Simulation summary

Ga6N5P (Cm), neutral N vacancy (site 2 of 5), 24-atom cell by DFT-PBEsol → calculated HOMO-LUMO gap 0.000 eV